B6 Fe21 Nb2 in Fm-3m by DFT (r2SCAN) => closest Fe–B contact distance 2.11 Å, first-neighbor distance r(Fe–Fe) 2.37 Å, closest Nb–Fe contact distance 2.50 Å
Al1 Ga2 Mo12 Si1 in Pmmm by DFT (r2SCAN) => first-neighbor distance r(Mo–Mo) 2.44 Å, closest Mo–Si contact distance 2.73 Å, closest Mo–Al contact distance 2.75 Å, closest Mo–Ga contact distance 2.75 Å
Ge2 Ir1 Y2 in C2/m by DFT (r2SCAN) => closest Ir–Ge contact distance 2.49 Å, closest Y–Ir contact distance 2.97 Å
Cu2 Mg1 O8 P2 in C2 by DFT (r2SCAN) => closest P–O contact distance 1.52 Å, closest Cu–O contact distance 1.86 Å, closest Mg–O contact distance 2.03 Å